With r²SCAN, we obtain for a (001) thin film of Sc3Ir2Ga4 (~14 Å thick, indexed on the ordered crystal's axes) a density of states within about 0.2 eV of the Fermi energy of 0.522 states/eV per atom.
With vdW-DF3-opt2, we obtain for the (110) surface of ScHfIrCu [F-43m] (6.8 Å film) a density of states within about 0.2 eV of the Fermi energy of 0.660 states/eV per atom.
Calculations on the (11-20) facet of Fe2CoNi [R3m] (4.9 Å slab) with PBEsol (remark: doubtful: the cells may differ in a second way, such as a distortion that only some of them made, so their differences needn't come from the stated change) yield a density of states within about 0.2 eV of the Fermi energy of 1.138 states/eV per atom and a spin polarization around the Fermi energy of -70.25 %.
Calculations on Ta6Nb [C2/m] with HSE06 yield a density of states within about 0.2 eV of the Fermi energy of 1.096 states/eV per atom.
With HSE06, we obtain for the (11-20) facet of RuCo2Ni [P-6m2] (6.4 Å slab) (remark: doubtful: the cells may be in different spin or electronic states, so their differences needn't come from the stated change) a density of states within about 0.2 eV of the Fermi energy of 0.282 states/eV per atom and a spin polarization around the Fermi energy of -3.70 %.
With HSE06, we obtain for the (010) facet of HfTa2MoC4 [C2/m] (4.7 Å slab) a density of states within about 0.2 eV of the Fermi energy of 0.396 states/eV per atom.
Calculations on the (11-20) facet of RuRh3Co2 [P3m1] (7.9 Å slab) with PBEsol yield a density of states within about 0.2 eV of the Fermi energy of 1.480 states/eV per atom, a spin polarization around the Fermi energy of -13.81 % and a largest on-site spin moment of 1.947 Bohr magnetons.
With rMS-RPBEl, we obtain for the (100) facet of WVO4 [P-421m] (9.4 Å slab) a density of states within about 0.2 eV of the Fermi energy of 0.253 states/eV per atom.